Calculated properties

| formula | symmetry | system | functional | remark | substitution energy E_sub [eV] |
|---|---|---|---|---|---|
| cubic C3NTi4 | Pm-3m, cubic | substitutional S on the N site, 1 in every 4 substituted | DFT-LDA | doubtful: it includes the strain energy of another functional's geometry | 2.37 |
| D022 Pt3V | - | substitutional Fe on the Pt site (site 2 of 2), 1 in every 24 substituted | GGA-PBEsol | doubtful: the cells may be in different spin or electronic states, so their differences needn't come from the stated change | 0.31 |
| hexagonal CuIn3Ir2Mg3 | P-62m, hexagonal | substitutional Ca on the Mg site, 1 in every 9 substituted | HSE | - | 0.13 |
| delta-Al3Pd2 | - | substitutional Be on the Pd site, 1 in every 18 substituted | DFT-LDA | doubtful: it includes the strain energy of another functional's geometry | 2.23 |